First-principles data

When YPt2Sn (Fm-3m) is calculated with vdW-DF2, the volume is 22.1 Å3/atom.